Simulation summary

According to HSE06, the P21/c monoclinic phase of ZrO2 with Te dopants occupying 3.12% of cation sites (zero external stress, random alloy modelled by one Zr31TeO64 SQS) (remark: not checked against measurements) has a short lattice constant of the pseudocubic cell of 5.159 Å, an intermediate edge length of the pseudocubic cell of 5.201 Å and a longest pseudocubic lattice constant of 5.336 Å.
According to LDA, tetragonal (P42/nmc) ZrO2 with Ti on 12.5% of the cation sites (clamped to the polar phase's (111) plane at 0% biaxial strain, in its own lowest orientation, one quasi-random Zr28Ti4O64 cell) (remark: not checked against measurements) has a short lattice constant of the pseudocubic cell of 5.004 Å, an intermediate edge length of the pseudocubic cell of 5.014 Å and a longest pseudocubic lattice constant of 5.159 Å.
According to r2SCAN, HfO2:Al (12.5 cat%) in the monoclinic P21/c phase with compensating V_O on 3.12% of sites (coherent with the (111) plane of the polar phase at +2% biaxial strain, in its own most stable orientation, one SQS supercell (Hf28Al4O62)) (remark: not checked against measurements; the monoclinic phase is strongly distorted) has a short lattice constant of the pseudocubic cell of 5.065 Å, an intermediate edge length of the pseudocubic cell of 5.152 Å and a longest pseudocubic lattice constant of 5.451 Å.
According to LDA, antipolar orthorhombic Pbca ZrO2 with a strontium cation fraction of 3.12% and a compensating oxygen-vacancy concentration of 1.56% of O sites (zero external stress, random alloy modelled by one Zr31SrO63 SQS) (remark: not checked against measurements) has a short lattice constant of the pseudocubic cell of 4.992 Å, an intermediate edge length of the pseudocubic cell of 5.057 Å and a longest pseudocubic lattice constant of 5.221 Å.
According to PBEsol, antipolar orthorhombic Pbca Hf0.5Zr0.5O2 with an yttrium cation fraction of 6.25% and a compensating oxygen-vacancy concentration of 1.56% of O sites (coherent with the (001) plane of the polar phase at +3% biaxial strain, in its own most stable orientation, one SQS supercell (Hf15Zr15Y2O63)) (remark: not checked against measurements) has a short lattice constant of the pseudocubic cell of 4.904 Å, an intermediate edge length of the pseudocubic cell of 5.201 Å and a longest pseudocubic lattice constant of 5.411 Å.
At the r²SCAN+rVV10 level, antipolar orthorhombic (Pbca) ZrO2 with Ge on 6.25% of the cation sites (clamped to the polar phase's (111) plane at +2% biaxial strain, in its own lowest orientation, one quasi-random Zr30Ge2O64 cell) (remark: not checked against measurements) shows a short lattice constant of the pseudocubic cell of 5.077 Å, an intermediate edge length of the pseudocubic cell of 5.098 Å and a longest pseudocubic lattice constant of 5.292 Å.
According to r²SCAN+rVV10, polar orthorhombic (Pca21) Hf0.5Zr0.5O2 with Ce on 6.25% of the cation sites (clamped to the polar phase's (111) plane at +3% biaxial strain, in its own lowest orientation, one quasi-random Hf15Zr15Ce2O64 cell) (remark: not checked against measurements) has a short lattice constant of the pseudocubic cell of 5.137 Å, an intermediate edge length of the pseudocubic cell of 5.141 Å and a longest pseudocubic lattice constant of 5.340 Å.
According to PBEsol, non-polar orthorhombic (Pbcn) ZrO2 with Mo on 12.5% of the cation sites and compensating vacancies on 6.25% of the cation sites (stress-free, one quasi-random Zr26Mo4O64 cell) (remark: not checked against measurements) has a short lattice constant of the pseudocubic cell of 5.015 Å, an intermediate edge length of the pseudocubic cell of 5.089 Å and a longest pseudocubic lattice constant of 5.411 Å.
At the r²SCAN+rVV10 level, m-Hf0.5Zr0.5O2 (P21/c) (coherent with the (101) plane of the polar phase at -1% biaxial strain, in its own most stable orientation, one SQS supercell (Hf16Zr16O64)) (remark: not checked against measurements; the monoclinic phase is strongly distorted) shows a short lattice constant of the pseudocubic cell of 4.989 Å, an intermediate edge length of the pseudocubic cell of 5.175 Å and a longest pseudocubic lattice constant of 5.487 Å.
According to r²SCAN+rVV10, orthorhombic Pca2₁ ZrO2 (+1% biaxial strain relative to the polar phase's (111) plane, lowest-energy orientation for this phase) (remark: not checked against measurements) has a short lattice constant of the pseudocubic cell of 5.080 Å, an intermediate edge length of the pseudocubic cell of 5.099 Å and a longest pseudocubic lattice constant of 5.296 Å.
According to r2SCAN, antipolar orthorhombic Pbca Hf0.5Zr0.5O2 with a gadolinium cation fraction of 6.25% and a compensating oxygen-vacancy concentration of 1.56% of O sites (coherent with the (001) plane of the polar phase at +1% biaxial strain, in its own most stable orientation, one SQS supercell (Hf15Zr15Gd2O63)) (remark: not checked against measurements) has a short lattice constant of the pseudocubic cell of 5.014 Å, an intermediate edge length of the pseudocubic cell of 5.121 Å and a longest pseudocubic lattice constant of 5.337 Å.
According to LDA, tetragonal Hf0.5Zr0.5O2 (P42/nmc) with cation sites 3.12% occupied by Ca and O sites 1.56% vacant for compensation and 1.56% vacant uncompensated (zero external stress, random alloy modelled by one Zr16Hf15CaO62 SQS) (remark: not checked against measurements) has a short lattice constant of the pseudocubic cell of 5.022 Å, an intermediate edge length of the pseudocubic cell of 5.027 Å and a longest pseudocubic lattice constant of 5.094 Å.
At the LDA level, Y,Ge-codoped t-ZrO2 (P42/nmc) with 6.25% Y and 3.12% Ge on the cation sublattice and 1.56% of O sites vacant for charge compensation (zero external stress, random alloy modelled by one Zr29Y2GeO63 SQS) (remark: not checked against measurements) shows a short lattice constant of the pseudocubic cell of 5.051 Å, an intermediate edge length of the pseudocubic cell of 5.051 Å and a longest pseudocubic lattice constant of 5.089 Å.
At the LDA level, t-phase ZrO2 (space group P42/nmc) with 9.38 cation% Si (zero external stress, random alloy modelled by one Zr29Si3O64 SQS) (remark: not checked against measurements) shows a short lattice constant of the pseudocubic cell of 4.998 Å, an intermediate edge length of the pseudocubic cell of 5.059 Å and a longest pseudocubic lattice constant of 5.059 Å.
At the r2SCAN level, tetragonal (P42/nmc) Hf0.5Zr0.5O2 with Ba on 3.12% of the cation sites and compensating vacancies on 1.56% of the O sites (clamped to the polar phase's (111) plane at -2% biaxial strain, in its own lowest orientation, one quasi-random Zr16Hf15BaO63 cell) (remark: not checked against measurements; the tetragonal cell is distorted, and is tetragonal only on average) shows a short lattice constant of the pseudocubic cell of 5.140 Å, an intermediate edge length of the pseudocubic cell of 5.145 Å and a longest pseudocubic lattice constant of 5.242 Å.
According to r²SCAN+rVV10, Hf0.5Zr0.5O2 in the antipolar Pbca phase with Y substituting on 6.25% of cation sites and O-site vacancies on 1.56% (compensating) plus 3.12% (uncompensated) of O sites (zero external stress, random alloy modelled by one Hf15Zr15Y2O61 SQS) (remark: not checked against measurements) has a short lattice constant of the pseudocubic cell of 5.034 Å, an intermediate edge length of the pseudocubic cell of 5.070 Å and a longest pseudocubic lattice constant of 5.251 Å.
According to PBEsol, ZrO2:Al,Ga (P21/c monoclinic), Al on 6.25% and Ga on 6.25% of cation sites, compensating vacancies on 3.12% of O sites (zero external stress, random alloy modelled by one Zr28Al2Ga2O62 SQS) (remark: not checked against measurements) has a short lattice constant of the pseudocubic cell of 5.102 Å, an intermediate edge length of the pseudocubic cell of 5.154 Å and a longest pseudocubic lattice constant of 5.289 Å.
According to r²SCAN+rVV10, the P21/c monoclinic phase of Hf0.5Zr0.5O2 with Ti dopants occupying 6.25% of cation sites (coherent with the (001) plane of the polar phase at +2% biaxial strain, in its own most stable orientation, one SQS supercell (Hf15Zr15Ti2O64)) (remark: not checked against measurements) has a short lattice constant of the pseudocubic cell of 5.116 Å, an intermediate edge length of the pseudocubic cell of 5.119 Å and a longest pseudocubic lattice constant of 5.348 Å.
According to LDA, vacancy-compensated Al-doped Pca2₁ Hf0.5Zr0.5O2, Al on 6.25% of cation sites and vacancies on 1.56% of O sites (coherent with the (111) plane of the polar phase at -1% biaxial strain, in its own most stable orientation, one SQS supercell (Hf15Zr15Al2O63)) (remark: not checked against measurements) has a short lattice constant of the pseudocubic cell of 4.971 Å, an intermediate edge length of the pseudocubic cell of 4.980 Å and a longest pseudocubic lattice constant of 5.157 Å.
At the PBEsol level, monoclinic HfO2 (P21/c) alloyed with Lu and Ta at 6.25% and 6.25% of the metal sites, respectively (zero external stress, random alloy modelled by one Hf28Lu2Ta2O64 SQS) (remark: not checked against measurements) shows a short lattice constant of the pseudocubic cell of 5.101 Å, an intermediate edge length of the pseudocubic cell of 5.178 Å and a longest pseudocubic lattice constant of 5.274 Å.
At the r²SCAN+rVV10 level, antipolar orthorhombic Pbca HfO2 with a barium cation fraction of 3.12% and a compensating oxygen-vacancy concentration of 1.56% of O sites (coherent with the (001) plane of the polar phase at 0% biaxial strain, in its own most stable orientation, one SQS supercell (Hf31BaO63)) (remark: not checked against measurements) shows a short lattice constant of the pseudocubic cell of 5.019 Å, an intermediate edge length of the pseudocubic cell of 5.070 Å and a longest pseudocubic lattice constant of 5.253 Å.
According to PBEsol, antipolar orthorhombic (Pbca) Hf0.5Zr0.5O2 doped with 6.25 cat.% Te (zero external stress, random alloy modelled by one Hf15Zr15Te2O64 SQS) (remark: not checked against measurements) has a short lattice constant of the pseudocubic cell of 5.025 Å, an intermediate edge length of the pseudocubic cell of 5.079 Å and a longest pseudocubic lattice constant of 5.247 Å.
At the PBEsol level, tetragonal (P42/nmc) ZrO2 with Gd on 6.25% of the cation sites, Ge on 3.12% of the cation sites and compensating vacancies on 1.56% of the O sites (stress-free, one quasi-random Zr29Gd2GeO63 cell) (remark: not checked against measurements) shows a short lattice constant of the pseudocubic cell of 5.094 Å, an intermediate edge length of the pseudocubic cell of 5.094 Å and a longest pseudocubic lattice constant of 5.154 Å.
At the LDA level, tetragonal P42/nmc ZrO2 with La and Ta substituting 6.25% and 6.25% of the cations, respectively (coherent with the (001) plane of the polar phase at -2% biaxial strain, in its own most stable orientation, one SQS supercell (Zr28La2Ta2O64)) (remark: not checked against measurements) shows a short lattice constant of the pseudocubic cell of 4.951 Å, an intermediate edge length of the pseudocubic cell of 5.125 Å and a longest pseudocubic lattice constant of 5.141 Å.
At the LDA level, ZrO2:Y (12.5 cat%) in the monoclinic P21/c phase with compensating V_O on 3.12% of sites (zero external stress, random alloy modelled by one Zr28Y4O62 SQS) shows a short lattice constant of the pseudocubic cell of 5.134 Å, an intermediate edge length of the pseudocubic cell of 5.187 Å and a longest pseudocubic lattice constant of 5.274 Å.
At the HSE06 level, P42/nmc-phase ZrO2 whose cation sites are 6.25% B and whose O sites are 1.56% vacant, the vacancies compensating the dopant (zero external stress, random alloy modelled by one Zr30B2O63 SQS) (remark: not checked against measurements; the tetragonal cell is distorted, and is tetragonal only on average) shows a short lattice constant of the pseudocubic cell of 5.091 Å, an intermediate edge length of the pseudocubic cell of 5.093 Å and a longest pseudocubic lattice constant of 5.171 Å.
At the LDA level, Hf0.5Zr0.5O2:Bi (12.5 cat%) in the monoclinic P21/c phase with compensating V_O on 3.12% of sites (zero external stress, random alloy modelled by one Hf14Zr14Bi4O62 SQS) (remark: not checked against measurements) shows a short lattice constant of the pseudocubic cell of 5.151 Å, an intermediate edge length of the pseudocubic cell of 5.163 Å and a longest pseudocubic lattice constant of 5.345 Å.
At the r2SCAN level, antipolar orthorhombic Pbca ZrO2 with a magnesium cation fraction of 3.12% and a compensating oxygen-vacancy concentration of 1.56% of O sites (coherent with the (111) plane of the polar phase at +3% biaxial strain, in its own most stable orientation, one SQS supercell (Zr31MgO63)) (remark: not checked against measurements) shows a short lattice constant of the pseudocubic cell of 5.126 Å, an intermediate edge length of the pseudocubic cell of 5.159 Å and a longest pseudocubic lattice constant of 5.341 Å.
According to r²SCAN+rVV10, tetragonal (P42/nmc) ZrO2 with In on 12.5% of the cation sites and Nb on 12.5% of the cation sites (stress-free, one quasi-random Zr24In4Nb4O64 cell) (remark: not checked against measurements) has a short lattice constant of the pseudocubic cell of 5.079 Å, an intermediate edge length of the pseudocubic cell of 5.082 Å and a longest pseudocubic lattice constant of 5.242 Å.
According to r²SCAN+rVV10, HfO2:In (18.8 cat%) in the monoclinic P21/c phase with compensating V_O on 4.69% of sites (zero external stress, random alloy modelled by one Hf26In6O61 SQS) (remark: not checked against measurements) has a short lattice constant of the pseudocubic cell of 5.142 Å, an intermediate edge length of the pseudocubic cell of 5.163 Å and a longest pseudocubic lattice constant of 5.292 Å.
According to LDA, antipolar orthorhombic Pbca Hf0.5Zr0.5O2 with a gallium cation fraction of 6.25% and a compensating oxygen-vacancy concentration of 1.56% of O sites (coherent with the (111) plane of the polar phase at +3% biaxial strain, in its own most stable orientation, one SQS supercell (Hf15Zr15Ga2O63)) (remark: not checked against measurements) has a short lattice constant of the pseudocubic cell of 5.030 Å, an intermediate edge length of the pseudocubic cell of 5.073 Å and a longest pseudocubic lattice constant of 5.228 Å.
At the r2SCAN level, the monoclinic P21/c phase of HfO2 with 6.25 cat.% Al, a compensating O-vacancy site fraction of 1.56% and an uncompensated one of 1.56% (zero external stress, random alloy modelled by one Hf30Al2O62 SQS) (remark: not checked against measurements) shows a short lattice constant of the pseudocubic cell of 5.110 Å, an intermediate edge length of the pseudocubic cell of 5.136 Å and a longest pseudocubic lattice constant of 5.292 Å.